Simulation summary

Task: estimate the PBE result for Ta$_3$Ni$_2$Si in Fd$\bar{3}$m, #227 (remark: doubtful: the average over energy may be far from the value at the Fermi level itself, and can even change the other way).
Answer: N(E) within ~0.4 eV of E$_F$ 0.835 states/eV per atom

Q: What does LDA give for NaMnVF$_6$ in P4$_2$nm, #102 (+0.5% isotropic strain within the (001) plane)?
A: The N(E) within ~0.4 eV of E$_F$ is 0.459 states/eV per atom, the degree of spin polarisation around E$_F$ is 100 % and the maximum local spin moment is 4.106 μB.

Q: What does PBE give for IrNi7Ge2Si6 in Pm?
A: The N(E) within ~0.4 eV of E$_F$ is 0.300 states/eV per atom.

Task: estimate the PBE result for NbO$_2$ in C2/m, #12 (-4.5% strain along [001], no Poisson relaxation) (remark: doubtful: the average over energy may be far from the value at the Fermi level itself, and can even change the other way).
Answer: N(E) within ~0.4 eV of E$_F$ 0.313 states/eV per atom

Q: What does TPSS give for HfCrN$_2$ in P$\bar{6}$, #174 (with the lattice vectors of HfMoN$_2$)?
A: The N(E) within ~0.4 eV of E$_F$ is 0.519 states/eV per atom.

Task: estimate the PBEsol result for TaVO$_4$ in P$\bar{4}$2$_1$m, #113 (with the lattice vectors of TaNbO$_4$).
Answer: N(E) within ~0.4 eV of E$_F$ 0.372 states/eV per atom, degree of spin polarisation around E$_F$ 89.45 % and maximum local spin moment 1.725 μB

Task: estimate the RPBE result for NbSiC$_2$ in P3m1, #156.
Answer: N(E) within ~0.4 eV of E$_F$ 0.355 states/eV per atom

Q: What does PBE give for LiMnSeTe in Cm, #8 (uniaxial strain ∥ [100]: +3%)?
A: The N(E) within ~0.4 eV of E$_F$ is 0.221 states/eV per atom and the maximum local spin moment is 4.316 μB.

Task: estimate the PBEsol result for PdSeS in Pca2$_1$, #29 (remark: doubtful).
Answer: N(E) within ~0.4 eV of E$_F$ 0.203 states/eV per atom

Task: estimate the PBEsol result for PtMn in P4/mmm, #123.
Answer: N(E) within ~0.4 eV of E$_F$ 0.524 states/eV per atom and maximum local spin moment 3.545 μB
When it is measured, the ordered moment is 4.3 μB (for Mn, atomically ordered).

Task: estimate the PBE result for alpha-Ta$_5$Si$_3$ (+0.5% isotropic strain within the (001) plane).
Answer: N(E) within ~0.4 eV of E$_F$ 0.355 states/eV per atom

Q: What does SCAN give for Ru$_2$CoNi$_2$Si$_{10}$ in R3m, #160?
A: The N(E) within ~0.4 eV of E$_F$ is 0.318 states/eV per atom.

Q: What does PBE give for Ta$_3$WMo$_4$N$_4$ in P4mm, #99 (+1.5% biaxial strain in (001), no Poisson relaxation)?
A: The N(E) within ~0.4 eV of E$_F$ is 0.334 states/eV per atom.

Q: What does optB86b-vdW give for TaNb$_2$WC$_2$ in P3m1, #156 (ordering with P3m1 symmetry, 20% of pairs unlike)?
A: The N(E) within ~0.4 eV of E$_F$ is 0.392 states/eV per atom.

Task: estimate the LAK result for LiMg2Co3O8 in R3m (remark: doubtful).
Answer: N(E) within ~0.4 eV of E$_F$ 0.529 states/eV per atom and degree of spin polarisation around E$_F$ 14.20 %

Q: What does r2SCAN give for B19 MgCd?
A: The N(E) within ~0.4 eV of E$_F$ is 0.268 states/eV per atom.

Q: What does r2SCAN give for Ir$_5$Sn$_7$ in I4mm, #107 (remark: doubtful)?
A: The N(E) within ~0.4 eV of E$_F$ is 0.308 states/eV per atom.

Task: estimate the rev-vdW-DF2 result for In$_3$AlB$_2$N$_6$ in Amm2, #38 (remark: doubtful).
Answer: N(E) within ~0.4 eV of E$_F$ 0.404 states/eV per atom

Task: estimate the PBE result for WTiO$_4$ in P$\bar{4}$2$_1$m, #113 (remark: doubtful: the average over energy may be far from the value at the Fermi level itself, and can even change the other way).
Answer: N(E) within ~0.4 eV of E$_F$ 0.492 states/eV per atom

Task: estimate the PBE result for B$_6$NSb$_5$ in P3m1, #156.
Answer: N(E) within ~0.4 eV of E$_F$ 0.093 states/eV per atom

Task: estimate the r2SCAN result for W3Mo5N8 in P-6m2 (at 10 GPa).
Answer: N(E) within ~0.4 eV of E$_F$ 0.349 states/eV per atom

Task: estimate the PW91 result for Zr$_3$Al$_3$C$_5$ in P6$_3$/mmc, #194.
Answer: N(E) within ~0.4 eV of E$_F$ 0.095 states/eV per atom

Q: What does PBE+D3 give for Ga$_2$AlB$_3$Sb$_6$ in P3m1, #156?
A: The N(E) within ~0.4 eV of E$_F$ is 0.403 states/eV per atom.

Q: What does LDA give for ReSeO6 in P6/mmm (at 1.5 GPa) (remark: doubtful)?
A: The N(E) within ~0.4 eV of E$_F$ is 0.202 states/eV per atom.